First-principles data

α-cristobalite SiO2(101) slab terminated by 4.9 single Si–OH groups per nm² of surface, etch step (*O)2HfF2 + HF(g) + H2O(g) → (*O)HfF3 + *OH + H2O(g) (HF breaking the Hf-O back bond, with H2O as the proton's relay; once the site has reacted with 1 HF; Hf in place of the reacting Si atom; the site also has a dative bond to *OH), cell area 1.63 nm² by transition-state theory on HSE06-D3(BJ)//r2SCAN+rVV10 (remark: r2SCAN+rVV10 missed its lab check on barriers; a lower path may exist; the products lie above the transition state; the saddle may be that of another motion) -> log10 of the rate constant of crossing the barrier in s⁻¹ (from an intermediate, 25 °C) 2.9, log10 of the rate constant of crossing the barrier in s⁻¹ (from an intermediate, 250 °C) 7.4, log10 of the rate constant of crossing the barrier in s⁻¹ (from an intermediate, 600 °C) 9.8
clean Si(111)-2×2 with adatoms, reaction BCl3(g) → BCl2* + Cl* (dissociative adsorption; BCl2 goes to the Si rest atom and Cl to the Si adatom) at an adatom and the nearest rest atom (bare Si and bare Si), cell area 1.54 nm² by transition-state theory on rev-vdW-DF2//r2SCAN+rVV10 (remark: r2SCAN+rVV10 missed its lab check on barriers) -> log10(k/s⁻¹) from the adsorbed state at 400 °C 11.0, log10(k/s⁻¹) from the adsorbed state at 600 °C 11.4, log10(k/s⁻¹) from the adsorbed state at 800 °C 11.6, log10(k/s⁻¹) from the adsorbed state at 1000 °C 11.8
H-terminated Ge(001)-(2×1) except at the reaction site, reaction SiH2Cl* + H* → SiH2* + HCl(g) (elimination from an adsorbed fragment; the group's Cl leaves with the other site's H) at neighbouring atoms of two dimers in one row (Ge-SiH2Cl and Ge-H), 2.56 nm² supercell by transition-state theory on rev-vdW-DF2//r2SCAN+rVV10 (remark: not checked against measurements; the products lie above the transition state) -> log10 of the rate constant in s⁻¹ from the start of the path at 300 °C -6.2, log10 of the rate constant in s⁻¹ from the start of the path at 400 °C -3.2, log10 of the rate constant in s⁻¹ from the start of the path at 500 °C -1.1
otherwise H-covered Si(001)-2×1, reaction AsH3(g) → AsH2* + H* (dissociative adsorption) at the two atoms of one dimer (bare Ge and bare Ge), 2.36 nm² cell by transition-state theory on ωB97M-V//r2SCAN+rVV10 with a CCSD(T) cluster correction (remark: r2SCAN+rVV10 missed its lab check on barriers) -> log10(k/s⁻¹) from the adsorbed state at 800 °C 9.1, log10(k/s⁻¹) from the adsorbed state at 1000 °C 9.6
bare a-HfO2 slab, etch step *OH + *OH → *O + H2O(g) (H2O forming from OH and a neighbouring OH; once the site has reacted with 2 HBr), 1.19 nm² supercell by transition-state theory on RPBE//r2SCAN+rVV10 (remark: not checked against measurements; one patch of a glass that a learned potential made; the initial surface may have a lower form; the products lie above the transition state) -> log10(k/s⁻¹) for barrier crossing at 25 °C -6.6, log10(k/s⁻¹) for barrier crossing at 250 °C 1.8, log10(k/s⁻¹) for barrier crossing at 600 °C 6.3
chlorine-passivated silicon (001) 2×1 surface at −3.0% strain parallel to the surface, reaction C (second layer) + Si (top layer) → C (top layer) + Si (second layer) (direct exchange between the top two layers; the two bonded atoms swap places directly, with no adatom or vacancy to help), 2.22 nm² supercell by transition-state theory on r2SCAN+rVV10 (remark: not checked against measurements) -> log10(k/s⁻¹) at 400 °C -14.1, log10(k/s⁻¹) at 600 °C -7.7, log10(k/s⁻¹) at 800 °C -3.7, log10(k/s⁻¹) at 1000 °C -1.0
amorphous Si3N4 slab bearing 4.3 NH2 and 4.3 NH per square nanometer of surface, etch step (*N)3Si(NH2) + HF(g) + H2O(g) → (*N)2SiF(NH2) + *NH + H2O(g) (HF breaking the Si-N back bond, with H2O as the proton's relay), scission of the 1.77 Å bond at the Si with starting Si-N bonds of 1.72, 1.75, 1.77 and 1.77 Å, in-plane cell area 1.16 nm² by transition-state theory on HSE06-D3(BJ)//r2SCAN+rVV10 with a CCSD(T) cluster correction (remark: r2SCAN+rVV10 missed its lab check on barriers; a lower path may exist; its edge-sharing tetrahedra may be unusually reactive; one patch of a glass that a learned potential made; one site of one small amorphous model; the surface is metastable, as it has a lower form) -> log10(k/s⁻¹) for barrier crossing from the adsorbed state at 25 °C -16.5, log10(k/s⁻¹) for barrier crossing from the adsorbed state at 250 °C -3.6, log10(k/s⁻¹) for barrier crossing from the adsorbed state at 600 °C 3.2
GaN(0001) with H background coverage around the reaction site, reaction NH2* + H* → NH3(g) (recombinative desorption) at two neighbouring top atoms (Sc-NH2 and Ga-H), 0.75 ML H coverage, 1.05 nm² surface cell by transition-state theory on HSE06-D3(BJ)//r2SCAN+rVV10 (remark: r2SCAN+rVV10 missed its lab check on barriers; the products lie above the transition state; the surface rearranged as it relaxed) -> log10(k/s⁻¹) at 700 °C 2.5, log10(k/s⁻¹) at 900 °C 4.5, log10(k/s⁻¹) at 1100 °C 5.9